{"compound": "amorphous form of Ga2O3", "system": "O atom (neighbours Ga at 1.83 Å (which has 4 O), Ga at 1.89 Å (5 O), Ga at 2.01 Å (6 O)), defect-free, quenched sample 6", "method": "r2SCAN", "remark": "not checked against measurements; a learned potential made the glass", "initial-state O 1s binding-energy shift (relative to its element's mean in the defect-free film) [eV]": -0.03}
{"compound": "cation-codoped polar orthorhombic HfO2 containing Mg (3.12% of cation sites) and Nb (6.25% of cation sites)", "system": "stress-free, one quasi-random Hf29Nb2MgO64 cell, uniform polarization reversal through the tetragonal structure", "method": "PBEsol", "remark": "not checked against measurements", "switching barrier [meV per formula unit]": 67.0, "energy of the reversed state relative to the start, with the dopants left in place [meV per formula unit]": -1.1, "spontaneous polarization (half the charge switched along c) [μC/cm²]": 54.4}